According to PBEsol, the LuReNiAl(110) surface (space group No. 216) (film thickness 6.7 Å) has a mean distance to the nearest neighbour of 2.605 Å, a distance between the film's outermost nuclei of 5.291 Å and a shortest distance between two atoms of 2.498 Å.
At the PBEsol level, a (001) film of PbSe (about 9 Å thick, with Mg for the outermost Pb) shows a mean distance to the nearest neighbour of 2.837 Å, a height between the outermost atoms of 6.029 Å and a distance from a replaced site to the nearest atom of the rest of the film of 2.660 Å.
According to PBE, the In<sub>3</sub>As<sub>2</sub>Sb(100) surface (space group No. 44) (film thickness 4.5 Å) has a mean distance to the nearest neighbour of 2.667 Å, a distance between the film's outermost nuclei of 3.238 Å and a shortest distance between two atoms of 2.627 Å.
At the PBEsol level, the ZrWC<sub>2</sub>(11-20) surface (space group No. 187) (film thickness 7.6 Å) shows a mean distance to the nearest neighbour of 2.111 Å, a distance between the film's outermost nuclei of 6.374 Å and a shortest distance between two atoms of 1.982 Å.